Within DFT-HSE06, H at an interstitial site in a-InGaZnO$_4$ (mean across sites) (remark: a learned potential made the glass; not checked against measurements; the RPA puts such levels lower in energy) is found to have a depth of the (+1/-1) level below the conduction band edge with only the hydride included in charge state -1 of -0.90 eV.